DFT results

r2SCAN run on AuIn2S3Cl in R-3m finished: shortest Au–S distance = 2.42 Å, shortest In–S distance = 2.59 Å, shortest In–Cl distance = 2.74 Å